[r²SCAN on r²SCAN+rVV10 geometries] TiN(111) slab capped by a complete layer of NH in place of the next N plane, surface N atom (bonded to H, and to C of the adsorbate; accepting 2 H bonds from N; 2.0 Å above the adsorbate-free surface's top heavy atom) beside reacted CO2 (turned into CHNO2 (with NH from the slab, on Ti)), adsorbed at a surface density of 1.08 × 10¹⁴ per cm² (remark: an idealized termination; other products may be lower; the hole is probably overscreened in this small cell): net Bader charge of the core-ionized nitrogen atom, core-hole charge included = -1.23 e
[r²SCAN on r²SCAN+rVV10 geometries] aminated m-HfO2(001) (3.8 μ-NH2 nm⁻², 3.8 μ-OH nm⁻²), N atom (bonded to 2 C, and to Hf of the surface) of intact adsorbed pyridine, adsorbed at a surface density of 0.95 × 10¹⁴ per cm² (remark: the surface is metastable, as it has a lower form): ground-state q_Bader(N) = -1.34 e, net Bader charge of the core-ionized nitrogen atom, core-hole charge included = -1.19 e, Bader electron gain ΔN of the adsorbate in response to core ionization (overestimates the transferred charge) = 0.13
[r²SCAN on r²SCAN+rVV10 geometries] bare (0001) face of beta-Si3N4, surface N atom (bonded to H and 2 Si; 0.3 Å below the adsorbate-free surface's top heavy atom) beside reacted iPrOH (split into C3H7O (on Si) and H (on N)), adsorbed at a surface density of 0.67 × 10¹⁴ per cm² (remark: the surface is metastable, as it has a lower form; other products may be lower): ground-state q_Bader(N) = -1.97 e, net Bader charge of the core-ionized nitrogen atom, core-hole charge included = -1.54 e
[r²SCAN on r²SCAN+rVV10 geometries] bare Al(111), N atom (in C6H18N3Sn; bonded to 2 C and Sn) of reacted Sn(NMe2)4 (split into C6H18N3Sn (on Al) and C2H6N (on Al)), coverage 0.91 per nm² (remark: other products may be lower): ground-state q_Bader(N) = -1.28 e